Q: What does ωB97M(2) with measured sublimation enthalpies give for the reaction Mo(PhEt)2(g) + 8 HCHO(g) → Mo(s) + 8 C2H2(g) + 8 CO(g) + 10 H2(g) (PhEt: ethylbenzene) (remark: the same calculation in ωB97M-V missed its lab check)?
A: The reaction enthalpy at 298 K is 17.84 eV.